Computed values

formula & symmetry & case & method & remark & result \\
\hline
wurtzite gallium nitride & - & nitrogen vacancy complexed with phosphorus at the nitrogen position, charge 0, spin 1/2, about Cs symmetry, nucleus: Ga with 3 N at 1.96 to 1.97 Å and 1 Ga at 2.65 Å, 3.2 Å from the atom with the most spin & r2SCAN on HSE06 geometries & - & C$_{Q}$(⁶⁹Ga) 20.7 MHz; spin-up minus spin-down electron count in the atom's Voronoi cell 0.103 electrons \\
monoclinic InGaZnO$_{4}$ (IGZO) & P2/m & interstitial fluorine atom complexed with an interstitial fluorine atom, Ga and Zn ordered in rows, charge -1, spin 1/2, about Cs symmetry, nucleus: Ga with 1 F at 1.89 Å and 5 O at 1.91 to 2.11 Å, 1.91 Å from the atom with the most spin, mean of 2 alike & hybrid DFT (HSE06) & this charge is never the stable one & C$_{Q}$(⁶⁹Ga) -23.7 MHz; nuclear quadrupole coupling asymmetry η 0.82; spin-up minus spin-down electron count in the atom's Voronoi cell -0.007 electrons; s-orbital spin population in the atom's PAW sphere -0.004 electrons; site-projected net spin of p character (PAW sphere) -0.007 electrons; integrated d spin density inside the atomic PAW sphere -0.001 electrons \\
β-gallium(III) oxide & - & gallium vacancy, charge +1, spin 1, on the Ga site with 4 O at a mean 1.84 Å, about C1 symmetry, nucleus: Ga with 6 O at 1.90 to 2.12 Å, 1.97 Å from the atom with the most spin & hybrid DFT (HSE06) & a lower, rearranged state exists; the state is in doubt & C$_{Q}$(⁶⁹Ga) 18.3 MHz; nuclear quadrupole coupling asymmetry η 0.04; spin-up minus spin-down electron count in the atom's Voronoi cell -0.007 electrons; s-orbital spin population in the atom's PAW sphere -0.005 electrons; site-projected net spin of p character (PAW sphere) -0.008 electrons; integrated d spin density inside the atomic PAW sphere 0.001 electrons \\
beta-silicon nitride & - & gallium at the silicon position, charge 0, spin 1/2, about Cs symmetry, nucleus: Ga with 4 N at 1.85 to 1.95 Å, part of the defect, 1.95 Å from the atom with the most spin & DD-PBE0 on HSE06 geometries & - & C$_{Q}$(⁶⁹Ga) 26.2 MHz; spin-up minus spin-down electron count in the atom's Voronoi cell -0.005 electrons \\
wurtzite zinc oxide & - & zinc vacancy complexed with gallium at the zinc position, charge +1, spin 1, about Cs symmetry, nucleus: Ga with 4 O at 1.81 to 1.90 Å, part of the defect, 4.77 Å from the atom with the most spin & hybrid DFT (HSE06) & - & C$_{Q}$(⁶⁹Ga) -20.3 MHz; nuclear quadrupole coupling asymmetry η 0.52; spin-up minus spin-down electron count in the atom's Voronoi cell 0.000 electrons \\